[r²SCAN] germanium, Bi_Ge-Oᵢ pair, net spin 1 μB at charge 0 and 0 μB at charge -1 (remark: one charge is never the lowest (negative U); the pair isn't bound at some charges; such energies were too low in their lab check): E_opt (vertical), electron photoionization to the conduction band from charge -1 = 0.44 eV
[PBEsol on rescaled r2SCAN geometries] hexagonal Ru [P6₃/mmc], interstitial H paired with F sitting off-centre in the Ru vacancy, supercell of 96 sites, d(F–H) = 2.05 Å, no host neighbors in common, CN(F–Ru) = 3, CN(H–Ru) = 3 (remark: not checked against measurements; may include binding to the vacancy beside F; the interaction reaches far, so further shells and periodic images may matter): pair binding energy (positive when binding is favorable) = 0.433 eV
[HSE06 on r2SCAN geometries] amorphous InGaZnO_x (In/Ga/Zn molar ratio 1/2/1), Zn atom (bonded to 4 O; 3.85 Å from the defect) at interstitial H (charge -1; as H on metal; nearest metals Ga at 1.5 Å, Ga at 2.6 Å, Ga at 2.8 Å, Ga at 3.4 Å and Zn at 3.4 Å) (remark: such values missed their lab check; a learned potential made the glass; usually not the lowest form at this charge; includes a lasting rearrangement of the glass): ⁶⁷Zn NMR quadrupolar coupling parameter C_Q = 35.5 MHz
[ωB97M-V//ωB97X-D3(BJ)] Al(CH₃)(NH₂)₂ + NH₃ → Al(NH₂)₃ + CH₄ (gas-phase protonolysis) (remark: this method missed its lab check on activation energies): activation enthalpy at 298 K relative to the separated reactants on the singlet surface = 48.8 kJ/mol
[rev-vdW-DF2] 4H-SiC(0001) surface with 1 ML OH (one per outermost Si atom), ordered monolayer of the aminosilane C16H34F3NSi (O-H* + R-SiMe2(NMe2) → O-SiMe2R* + HNMe2, R = 12,12,12-trifluorododecyl), 2.44 molecules per nm², 1 per cell (remark: not checked against measurements; on the hexagonally stacked one of this polytype's two terraces): per-molecule reaction energy ΔE_r (from the uncoated surface and gaseous reactant, ΔE_r < 0 favorable) = -0.97 eV, ΔE_rxn per unit area (vs uncoated surface + gas, negative if exothermic) = -2.4 eV/nm²
[harmonic transition-state theory on r2SCAN+rVV10//rev-vdW-DF2] reaction Ru(Cp)* → Ru(cyclo[CCHCHCHCH])* + H* on Al/Ru-terminated RuAl(110) (remark: the same calculation in rev-vdW-DF2 missed its lab check on barriers; the slab's lower magnetic state isn't used): log10 k_f(200 °C) in s⁻¹ = 3.6, log10 k_f(300 °C) in s⁻¹ = 5.1, log10 k_f(400 °C) in s⁻¹ = 6.2
[HSE06-D3(BJ)//r2SCAN+rVV10] amorphous Si3N4 with 4.3 NH2 and 4.3 NH per nm², etch step (*N)Si(OH)3 + H2O(g) → *NH + Si(OH)4(g) (H2O breaking the last Si-N back bond, with a neighbouring group of the surface as the proton's relay; once the site has reacted with 2 H2O), at the Si that starts bonded to O at 1.63, O at 1.64, O at 1.64 and N at 1.71 Å, whose 1.71 Å bond breaks, 1.16 nm² cell (remark: its edge-sharing tetrahedra may be unusually reactive; one patch of a glass that a learned potential made; one site of one small amorphous model; the surface is metastable, as it has a lower form): computed HOMO–LUMO gap of the thin slab after the step (including surface states, any gaseous product removed) = 4.22 eV, position of the slab's highest occupied electronic level after the step and loss of any gaseous product (vacuum level set to zero) = -5.06 eV, E_LUMO of the reacted slab (E_vac = 0, any gas product removed) = -0.85 eV
[r²SCAN] low-density amorphous InGaZnO₄ (5.53 g/cm³), O atom (bonded to 2 Ga and 1 Zn; 2.62 Å from the defect) at interstitial H (charge -1; as H on metal; nearest metals Ga at 1.5 Å, Ga at 2.7 Å, Ga at 2.8 Å, Ga at 3.2 Å and Zn at 3.3 Å) (remark: such values missed their lab check; a learned potential made the glass; usually not the lowest form at this charge; includes a lasting rearrangement of the glass): C_Q(¹⁷O) = -4.94 MHz, asymmetry η_Q of the quadrupole coupling tensor = 0.88